Calculated properties

compound & symmetry & case & functional & remark & result & experiment \\
\hline
GdGaO$_3$ & Pm$\bar{3}$m & - & mBEEF & - & lowest photon energy hν with α ≥ 10 μm⁻¹ 4.622 eV; R(589 nm) 15.61 %; refractive index n (λ = 589 nm) 2.307; imaginary refractive index (589 nm) 0.000; refractive index n (λ = 193 nm) 2.444; imaginary refractive index (193 nm) 1.055 & - \\
BaCuNiF$_6$ & C2 & - & DFT (PBEsol) & - & lowest photon energy hν with α ≥ 10 μm⁻¹ 4.999 eV; R(589 nm) 4.909 %; refractive index n (λ = 589 nm) 1.569; imaginary refractive index (589 nm) 0.026; refractive index n (λ = 193 nm) 1.666; imaginary refractive index (193 nm) 0.188 & - \\
LaLu$_2$TaO$_7$ & Cmcm & +0.75% biaxial strain in the (001) plane & DFT (PBEsol) & - & lowest photon energy hν with α ≥ 10 μm⁻¹ 4.191 eV; R(589 nm) 15.88 %; refractive index n (λ = 589 nm) 2.325; imaginary refractive index (589 nm) 0.000; refractive index n (λ = 193 nm) 2.226; imaginary refractive index (193 nm) 1.004 & - \\
CdGeZn$_2$O$_4$ & P2/m & - & r2SCAN meta-GGA & - & lowest photon energy hν with α ≥ 10 μm⁻¹ 2.521 eV; R(589 nm) 24.92 %; refractive index n (λ = 589 nm) 2.957; imaginary refractive index (589 nm) 0.311; refractive index n (λ = 193 nm) 1.750; imaginary refractive index (193 nm) 1.129 & - \\
CaTeF$_6$ & C2/m & - & DD-RSH-CAM & - & lowest photon energy hν with α ≥ 10 μm⁻¹ 8.511 eV; R(589 nm) 3.075 %; refractive index n (λ = 589 nm) 1.425; imaginary refractive index (589 nm) 0.000; refractive index n (λ = 193 nm) 1.563; imaginary refractive index (193 nm) 0.000 & - \\
Mg2Zn3S4Te & R3m & - & HSE06 hybrid DFT & - & lowest photon energy hν with α ≥ 10 μm⁻¹ 4.197 eV; R(589 nm) 16.24 %; refractive index n (λ = 589 nm) 2.350; imaginary refractive index (589 nm) 0.005; refractive index n (λ = 193 nm) 2.861; imaginary refractive index (193 nm) 1.849 & - \\
Sn$_2$SeTe & Cm & - & B3LYP & - & lowest photon energy hν with α ≥ 10 μm⁻¹ 1.833 eV; R(589 nm) 47.21 %; refractive index n (λ = 589 nm) 5.234; imaginary refractive index (589 nm) 0.893; refractive index n (λ = 193 nm) 1.191; imaginary refractive index (193 nm) 2.465 & - \\
Cu$_2$GaAsSe$_4$ & I$\bar{4}$ & - & HSE06 hybrid DFT & - & lowest photon energy hν with α ≥ 10 μm⁻¹ 1.700 eV; R(589 nm) 31.57 %; refractive index n (λ = 589 nm) 3.021; imaginary refractive index (589 nm) 1.221; refractive index n (λ = 193 nm) 2.211; imaginary refractive index (193 nm) 1.856 & - \\
chalcopyrite AgAlSe$_2$ & I$\bar{4}$2d & +0.5% uniaxial strain along [001] & HSE03 & - & lowest photon energy hν with α ≥ 10 μm⁻¹ 3.581 eV; R(589 nm) 20.58 %; refractive index n (λ = 589 nm) 2.660; imaginary refractive index (589 nm) 0.012; refractive index n (λ = 193 nm) 2.373; imaginary refractive index (193 nm) 1.470 & unstrained AgAlSe2 (chalcopyrite, I-42d): refractive index = 2.47 \\
Ga$_5$H$_9$ & I4mm & at 0.5 GPa & HSEsol & - & lowest photon energy hν with α ≥ 10 μm⁻¹ 3.667 eV; R(589 nm) 14.27 %; refractive index n (λ = 589 nm) 2.214; imaginary refractive index (589 nm) 0.000; refractive index n (λ = 193 nm) 1.936; imaginary refractive index (193 nm) 1.487 & - \\
KNiGaF6 & P312 & - & HSE06 hybrid DFT & - & lowest photon energy hν with α ≥ 10 μm⁻¹ 9.311 eV; R(589 nm) 2.296 %; refractive index n (λ = 589 nm) 1.357; imaginary refractive index (589 nm) 0.000; refractive index n (λ = 193 nm) 1.417; imaginary refractive index (193 nm) 0.000 & - \\
NiAs-type BaO & P63/mmc & - & DFT-LDA & - & lowest photon energy hν with α ≥ 10 μm⁻¹ 3.622 eV; R(589 nm) 16.12 %; refractive index n (λ = 589 nm) 2.342; imaginary refractive index (589 nm) 0.000; refractive index n (λ = 193 nm) 2.195; imaginary refractive index (193 nm) 1.454 & BaO (Fm-3m): refractive index = 1.98 (at 589 nm, made by fusion) \\
Sr$_2$Ca$_2$AsBiO & I4mm & +3% biaxial strain in the (110) plane & HSE06 hybrid DFT & - & lowest photon energy hν with α ≥ 10 μm⁻¹ 2.509 eV; R(589 nm) 27.87 %; refractive index n (λ = 589 nm) 3.224; refractive index n (λ = 193 nm) 1.302; imaginary refractive index (193 nm) 1.794 & - \\
Na2CuPS4 & I-42m & - & DSH & - & lowest photon energy hν with α ≥ 10 μm⁻¹ 3.592 eV; R(589 nm) 15.86 %; refractive index n (λ = 589 nm) 2.323; imaginary refractive index (589 nm) 0.000; refractive index n (λ = 193 nm) 2.443; imaginary refractive index (193 nm) 0.955 & - \\
AlSCl & R3m & +1.6% uniaxial strain along [11-20], other dimensions held & HSE06+D3 & - & lowest photon energy hν with α ≥ 10 μm⁻¹ 5.999 eV; R(589 nm) 9.933 %; refractive index n (λ = 589 nm) 1.920; imaginary refractive index (589 nm) 0.000; refractive index n (λ = 193 nm) 2.679; imaginary refractive index (193 nm) 0.287 & - \\
WSBr4 & P-1 & on the lattice of WSCl4 & MS0 & - & lowest photon energy hν with α ≥ 10 μm⁻¹ 1.527 eV; R(589 nm) 30.15 %; refractive index n (λ = 589 nm) 2.891; imaginary refractive index (589 nm) 1.190; refractive index n (λ = 193 nm) 1.827; imaginary refractive index (193 nm) 0.981 & - \\
Zn5CdGeO8 & Immm & - & DFT (PBEsol) & - & lowest photon energy hν with α ≥ 10 μm⁻¹ 3.114 eV; R(589 nm) 17.23 %; refractive index n (λ = 589 nm) 2.418; imaginary refractive index (589 nm) 0.041; refractive index n (λ = 193 nm) 2.168; imaginary refractive index (193 nm) 0.706 & - \\
As$_2$SSe$_2$ & C2/m & - & r²SCAN+D3(BJ) & doubtful & lowest photon energy hν with α ≥ 10 μm⁻¹ 1.274 eV & - \\
AgC4P3 & Ima2 & - & HSE06+D3(BJ) & - & lowest photon energy hν with α ≥ 10 μm⁻¹ 0.988 eV; R(589 nm) 31.02 %; refractive index n (λ = 589 nm) 2.296; imaginary refractive index (589 nm) 1.565; refractive index n (λ = 193 nm) 1.233; imaginary refractive index (193 nm) 0.784 & - \\
Cs$_4$NaLiB$_2$P$_4$ & Cm & - & HSE06 hybrid DFT & - & lowest photon energy hν with α ≥ 10 μm⁻¹ 2.758 eV; R(589 nm) 18.70 %; refractive index n (λ = 589 nm) 2.524; imaginary refractive index (589 nm) 0.000; refractive index n (λ = 193 nm) 1.555; imaginary refractive index (193 nm) 0.873 & - \\
KAlSe$_2$ & I4/mcm & -1.2% biaxial strain in the (001) plane & revTPSS & - & lowest photon energy hν with α ≥ 10 μm⁻¹ 3.949 eV; R(589 nm) 17.63 %; refractive index n (λ = 589 nm) 2.447; imaginary refractive index (589 nm) 0.000; refractive index n (λ = 193 nm) 2.065; imaginary refractive index (193 nm) 2.127 & - \\
triclinic SnAg2BeTe3S & P1 & - & rMGGAC & - & lowest photon energy hν with α ≥ 10 μm⁻¹ 1.980 eV; R(589 nm) 34.24 %; refractive index n (λ = 589 nm) 3.559; imaginary refractive index (589 nm) 0.929; refractive index n (λ = 193 nm) 1.897; imaginary refractive index (193 nm) 1.961 & - \\
Sr$_2$FeAsO$_6$ & I4/m & spins ferromagnetic & DFT-LDA & - & lowest photon energy hν with α ≥ 10 μm⁻¹ 1.810 eV; R(589 nm) 26.30 %; refractive index n (λ = 589 nm) 2.770; imaginary refractive index (589 nm) 0.907; refractive index n (λ = 193 nm) 2.278; imaginary refractive index (193 nm) 0.658 & - \\
InS & Pnnm & +3.38% shear strain between [010] and [100] & TASK & - & lowest photon energy hν with α ≥ 10 μm⁻¹ 2.832 eV; R(589 nm) 22.76 %; refractive index n (λ = 589 nm) 2.824; imaginary refractive index (589 nm) 0.000; refractive index n (λ = 193 nm) 2.084; imaginary refractive index (193 nm) 1.778 & - \\
HgWF$_6$ & R$\bar{3}$ & - & DFT (PBEsol) & - & lowest photon energy hν with α ≥ 10 μm⁻¹ 1.511 eV; R(589 nm) 3.151 %; refractive index n (λ = 589 nm) 1.432; imaginary refractive index (589 nm) 0.000; refractive index n (λ = 193 nm) 0.701; imaginary refractive index (193 nm) 1.034 & - \\
K2NiF4-type Ba$_2$SnO$_4$ & - & +2% uniaxial strain along [110] & DFT (PBEsol) & - & lowest photon energy hν with α ≥ 10 μm⁻¹ 3.943 eV; R(589 nm) 14.39 %; refractive index n (λ = 589 nm) 2.222; imaginary refractive index (589 nm) 0.000; refractive index n (λ = 193 nm) 2.254; imaginary refractive index (193 nm) 1.071 & - \\
Mg$_6$Cd$_2$Zn$_4$Te$_3$Se$_9$ & Pm & on the lattice of Mg6Cd2Zn4Te3S9 & r2SCAN meta-GGA & - & lowest photon energy hν with α ≥ 10 μm⁻¹ 3.351 eV; R(589 nm) 20.83 %; refractive index n (λ = 589 nm) 2.677; imaginary refractive index (589 nm) 0.061; refractive index n (λ = 193 nm) 2.354; imaginary refractive index (193 nm) 2.111 & - \\
HfGeO$_4$ & I4$_1$/a & +2.4% biaxial strain in the (110) plane, other dimensions held & DFT (PBEsol) & - & lowest photon energy hν with α ≥ 10 μm⁻¹ 4.365 eV; R(589 nm) 14.98 %; refractive index n (λ = 589 nm) 2.263; imaginary refractive index (589 nm) 0.000; refractive index n (λ = 193 nm) 2.815; imaginary refractive index (193 nm) 1.054 & - \\
NaCuSe & Cmme & -1% biaxial strain in the (001) plane & DD-r²SCANH & - & lowest photon energy hν with α ≥ 10 μm⁻¹ 4.515 eV; R(589 nm) 13.90 %; refractive index n (λ = 589 nm) 2.189; imaginary refractive index (589 nm) 0.000; refractive index n (λ = 193 nm) 1.975; imaginary refractive index (193 nm) 1.634 & - \\
ScAl$_3$N$_4$ & Amm2 & Amm2 order & TASK & - & lowest photon energy hν with α ≥ 10 μm⁻¹ 5.201 eV; R(589 nm) 12.99 %; refractive index n (λ = 589 nm) 2.127; imaginary refractive index (589 nm) 0.000; refractive index n (λ = 193 nm) 2.431; imaginary refractive index (193 nm) 0.952 & - \\
RbNaPo & P4/nmm & - & Hartree-Fock & - & lowest photon energy hν with α ≥ 10 μm⁻¹ 7.174 eV; R(589 nm) 6.919 %; refractive index n (λ = 589 nm) 1.714; imaginary refractive index (589 nm) 0.000; refractive index n (λ = 193 nm) 2.037; imaginary refractive index (193 nm) 0.000 & - \\
Ga$_2$AlN$_2$P & Imm2 & - & r2SCAN meta-GGA & - & lowest photon energy hν with α ≥ 10 μm⁻¹ 3.369 eV; R(589 nm) 23.00 %; refractive index n (λ = 589 nm) 2.842; imaginary refractive index (589 nm) 0.056; refractive index n (λ = 193 nm) 2.666; imaginary refractive index (193 nm) 1.840 & - \\